We ran DFT (PBEsol) on ZrGeSi₄N₈ [Pm] (remark: doubtful: the cell and its end members may not have kept one structure) and found that its mixing energy relative to GeSi₂N₄ and ZrSi₂N₄ in the Pm structure is 27.27 meV/atom.